Computed values

## wurtzite gallium nitride in P6_3mc, no. 186, complex formed by a Mn dopant on a Ga site and a missing Ga atom, charge +1, spin 2, about C1 symmetry, nucleus: Ga with 4 N at 1.93 to 1.96 Å, 6.11 Å from the atom with the most spin
DD-PBE0 on HSE06 geometries results
remark: a state with opposed spins is lower; the ground state is unsure
CQ(⁶⁹Ga): 10.7 MHz
Voronoi spin population of the atom: -0.004 electrons